We ran DFT (LDA) on a neutral missing Sc atom (V_Sc) in YSc4 (#12) (Y-rich limit, 30-atom supercell) (remark: doubtful: it includes the strain energy of another functional's geometry) and found that its E_f is 2.03 eV.
When a neutral missing Ta atom (V_Ta) in TaRuCo2 (#139) (32-atom host supercell, chemical potentials taken from the elemental phases) is calculated with DFT-r2SCAN, the E_f is 4.48 eV.